Calculated properties

Task: estimate the HSE06 result for the V(Hf)–V(O) center in m-HfO2 (charge -1, spin 1/2, on the O site with 3 Hf at a mean 2.08 Å, about C1 symmetry, nucleus: Hf with 7 O at 2.01 to 2.26 Å, 2.12 Å from the atom with the most spin) (remark: this charge is never the stable one; the isotropic part lacks core polarization).
Answer: Hf-177 isotropic HFCC -22.2 MHz and ¹⁷⁷Hf anisotropic hyperfine parameter b (A∥ = a + 2b) -0.90 MHz